ordered Sn0.0625Ge0.8125Si0.125 (P3m1) by r2SCAN → average volume per atom 23.1 Å³ per atom
La4Pt3Au (Pmm2) by HSE12s → D(E) averaged from about 0.2 eV below to about 0.2 eV above E_F 0.630 states/eV per atom
GaAl2As3 (P3m1) by PBEsol → formation enthalpy -0.39 eV per atom
C8H8OSe2 (P-1), at 1 GPa by HSE06+D3 → maximum first-shell bond length around carbon 1.503 Å, relative volume variation -7.231 %